Simulation summary

According to PBEsol, a Ta dopant on a Mg site in bridgmanite (magnesium metasilicate) (1/8 substitution) (remark: doubtful: the moment doesn't fit the electron count, so bands are partly filled on this k-mesh) has a total spin magnetic moment of the cell of 1.518 μ_B and a maximum site-projected spin moment of 1.033 μ_B.
According to PBEsol, a neutral K vacancy defect (13-fold site) in AgK5O2Cl2 (Cmmm) (30-atom supercell) has a total spin magnetic moment of the cell of 1 μ_B and a maximum site-projected spin moment of 0.139 μ_B.
At the MS1 level, an Y dopant on a vanadium site in alpha-vanadia (1/8 substitution) shows a total spin magnetic moment of the cell of 0.000 μ_B and a maximum site-projected spin moment of 0.408 μ_B.
According to r2SCAN+rVV10, W substituting for V in MgVO3 (Cmcm) (1 in 8) has a total spin magnetic moment of the cell of 7 μ_B and a maximum site-projected spin moment of 0.800 μ_B.
At the HSE06 level, a Se dopant on a Ni site (site 2 of 2) in trilayer nickelate La438 (1/6 substitution) shows a total spin magnetic moment of the cell of 4 μ_B and a maximum site-projected spin moment of 0.950 μ_B.
At the PBEsol level, a neutral Br vacancy defect in ZrCs2Cl4Br2 (C2/m) (36-atom supercell) shows a total spin magnetic moment of the cell of 1 μ_B and a maximum site-projected spin moment of 0.219 μ_B.
According to PBEsol, a Bi dopant on a Sn site in SnCd2GeP4 (I-4) (1/4 substitution) (remark: doubtful) has a total spin magnetic moment of the cell of 0.092 μ_B and a maximum site-projected spin moment of 0.008 μ_B.
At the PBEsol+SOC level, Mo at a substitutional site in gray selenium (doped with 1.85% molybdenum) shows a total spin magnetic moment of the cell of 1.993 μ_B, a maximum site-projected spin moment of 1.235 μ_B and a max. abs. orbital moment on a single atom of 0.003 μ_B.
At the GAM level, a neutral Ga-on-P antisite (next to 1 Ga and 3 In) in InGa2P3 (Pmn21) (24-atom cell) (remark: doubtful) shows a total spin magnetic moment of the cell of 0.243 μ_B and a maximum site-projected spin moment of 0.035 μ_B.
At the WC level, a neutral Cl vacancy defect (site 1 of 2) in Rb4HCl2Br (P2/m) (32-atom supercell) shows a total spin magnetic moment of the cell of 1 μ_B and a maximum site-projected spin moment of 0.131 μ_B.
According to r2SCAN, an Al dopant on a B site in hafnium ruthenium cobalt boride HfRuCo2B (P2/m) (1/6 substitution) has a total spin magnetic moment of the cell of 6.648 μ_B and a maximum site-projected spin moment of 0.848 μ_B.
According to BEEF-vdW, Ga substituting for Fe in YFe2O4 (P2/m) (1 in 8) (remark: doubtful: the moment doesn't fit the electron count, so bands are partly filled on this k-mesh) has a total spin magnetic moment of the cell of 4.545 μ_B and a maximum site-projected spin moment of 3.657 μ_B.
At the r2SCAN+D3(BJ) level, Cu substituting for Mg (next to 1 S and 3 Se) in Mg2Cd3S2Se3 (Cm) (1 in 6) shows a total spin magnetic moment of the cell of 0.922 μ_B and a maximum site-projected spin moment of 0.338 μ_B.
At the r2SCAN level, P substituting for C in CdC2O4 (P21/c) (1 in 8) shows a total spin magnetic moment of the cell of 1 μ_B and a maximum site-projected spin moment of 0.179 μ_B.
At the r2SCAN level, a Se dopant on an Al site in magnesium aluminum oxide (I41/amd) (1/8 substitution) shows a total spin magnetic moment of the cell of 0.998 μ_B and a maximum site-projected spin moment of 0.423 μ_B.
At the LDA level, a Cd dopant on an In site (site 4 of 5) in GaIn5P2Sb4 (Pmm2) (1/10 substitution) (remark: doubtful) shows a total spin magnetic moment of the cell of 0.000 μ_B and a maximum site-projected spin moment of 0.000 μ_B.
At the BEEF-vdW level, neutral Cu on the B site (site 2 of 4) in CuLi6B4O10 (P1) (42-atom supercell) shows a total spin magnetic moment of the cell of 2 μ_B and a maximum site-projected spin moment of 0.599 μ_B.
According to r2SCAN+D3(BJ), a Cd dopant on an Ag site (3-fold site) in calcium ruthenium silver oxide Ca2RuAg3O6 (C2/m) (1/9 substitution) (remark: not the ground state) has a total spin magnetic moment of the cell of 8 μ_B and a maximum site-projected spin moment of 1.729 μ_B.
According to PBEsol, a neutral Li vacancy in LiVN2 (I-42d) (40-atom cell) (remark: doubtful) has a total spin magnetic moment of the cell of 0.374 μ_B and a maximum site-projected spin moment of 0.027 μ_B.
According to r2SCAN+rVV10, a S dopant on an O site (next to 2 Nb and 1 V) in vanadium niobium oxide VNbO4 (P2/c) (1/16 substitution) has a total spin magnetic moment of the cell of 8 μ_B and a maximum site-projected spin moment of 1.688 μ_B.
At the HSE06 level, a neutral As vacancy defect (next to 3 Cu) in strontium silver copper arsenide Sr2AgCuAs2 (P-6m2) (24-atom supercell) (remark: doubtful) shows a total spin magnetic moment of the cell of 0.500 μ_B and a maximum site-projected spin moment of 0.025 μ_B.
At the r2SCAN+rVV10 level, a C dopant on a N site in bis(hydrazine)manganese(II) chloride (C2/m) (1/12 substitution) shows a total spin magnetic moment of the cell of 14 μ_B and a maximum site-projected spin moment of 4.420 μ_B.
At the GAM level, a P dopant on a Cu site in tetragonal spinel GeCu2O4 (1/8 substitution) (remark: doubtful: the moment doesn't fit the electron count, so bands are partly filled on this k-mesh) shows a total spin magnetic moment of the cell of 0.597 μ_B and a maximum site-projected spin moment of 0.470 μ_B.
At the r2SCAN+rVV10 level, a Zn dopant on a Co site in NbCo4Cu intermetallic (F-43m) (1/16 substitution) (remark: doubtful) shows a total spin magnetic moment of the cell of 20.2 μ_B.